First-principles data

Within r²SCAN, GaIn₂Sc₆Al₃N₁₂ (P1̄) (remark: doubtful) is found to have a CBM effective mass of 0.50 m_0. Within r²SCAN, an Ag₄CaP₂(001) slab (P4₂/mnm) (8.2 Å slab) is found to have a mean NN distance of 2.563 angstrom, a film thickness (nucleus to nucleus) of 6.457 angstrom and a minimum atomic pair distance r_min of 2.439 angstrom. a MgSrBa₂(110) slab (P4/mmm) (12.2 Å slab) was studied in HSE06 (remark: doubtful), where its mean density of states in a window of roughly ±0.2 eV centred on EF equals 1.119 states/eV per atom. Within rVV10, NbSe₅ (Cmcm) (remark: without LO-TO splitting) is found to have an ω_max(Γ) of 299 cm⁻¹. Within MACE-MPA-0 (machine-learned potential), a neutral oxygen interstitial defect (Oᵢ) in Pt₃Sr (R3̄m) (supercell size: 36 atoms, chemical potential limit: Sr-rich) is found to have a defect formation energy of -0.61 eV. Within BLYP, a RhY₂Si₂(100) slab (P4/mbm) (13.0 Å slab) is found to have a work function of 2.70 eV. A selenium-on-tellurium substitution (Se_Te) (site 2 of 3) in CuLaBaTe₃ (Pnma) (8.33% Se doping) was studied in GW (G0W0 from r2SCAN), where its theoretical maximum gap around the Fermi energy equals 1.339 eV and its theoretical E_gap (HOMO-LUMO) equals 1.339 eV. Cs2Fe2TeI7 (P1) (close pair) was studied in TASK (remark: not the ground state), where its total spin magnetic moment of the cell equals 20 μ_B and its highest spin moment of any atom equals 3.855 μ_B. A zirconium-on-strontium substitution (Zr_Sr) (site 3 of 3) in Ru₂CaSr₃O₉ (P2₁/c) (1 out of 12) was studied in r2SCAN+D3(BJ) (remark: not the ground state; doubtful: it includes the strain energy of another functional's geometry), where its substitutional energy equals -1.44 eV. Within vdW-DF, a Ta₈Ti(100) slab (I4/mmm) (9.8 Å slab) is found to have a work function of 3.11 eV. Within PBEsol, VCs₂OF₅ (I4mm) is found to have a ΔHf of -2.88 eV atom⁻¹. TiSi2C3 (Imm2) was studied in PET-OMat-S+D3(BJ) (machine-learned potential), where its ΔHf equals -0.11 eV atom⁻¹. A (100) film of PdCu3 (about 7 Å thick) was studied in LDA, where its work function equals 5.08 eV. Nb2W2Mo (Fmm2) was studied in HISS, where its theoretical band gap equals 0.00 eV. Within GW (G0W0 from HSE06), a calcium-on-magnesium substitution (Ca_Mg) (5-fold site) in magnesium boron nitride (P4/mmm) (1 out of 24) is found to have a theoretical maximum gap around the Fermi energy of 1.519 eV and a theoretical E_gap (HOMO-LUMO) of 1.519 eV. Within PBEsol, a neutral Zn vacancy (next to 4 Sc and 4 Zr) in ScZr2Zn3 (P4/mmm) (24-atom cell, from the pure elements) is found to have a defect formation energy of 1.84 eV.